First-principles data

With PBEsol, we obtain for the (001) surface of CoAl2 (I4/mmm) (4.1 Å film) a calculated E_gap of 0.00 eV.
Calculations on the ordered PtGe₀.₅Si₀.₅(100) surface (Pmma, #51) (5.0 Å thick) with PBE yield an electronic DOS in a window of about ±0.2 eV centered on the Fermi energy of 0.169 states/eV per atom.
Calculations on GaLaTe₃ (P3m1, #156) with PBE0 yield a calculated E_gap of 1.36 eV.
Calculations on I_Se in a sheet of GeSSe (1 out of 12) with PBE yield a unit-cell edge length a of 3.546 Å, a thickness t measured between outermost atomic centres of 3.606 Å, an avg. dopant–NN distance (3 neighbors) of 3.132 Å and a per-atom area change ΔA/A0 of 0.639 %.
Calculations on the (100) surface of MoNi3 (Pmmn) (4.1 Å film) with EAM (force field) yield an E_surf of 1.64 J/m².
Calculations on spinel CdIn2O4 (Fd-3m) with r2SCAN yield an E_f of -1.72 eV per atom.
With LAK, we obtain for Sn_Si in AsNiSi (F4̄3m, #216) (1 out of 8) an electronic DOS in a window of about ±0.4 eV centered on the Fermi energy of 0.502 states/eV per atom.
With PBEsol, we obtain for the (101̄0) surface plane of lutetium monotelluride (LuTe) (P6₃/mmc, #194) (10.4 Å thick) a WF of 3.51 eV.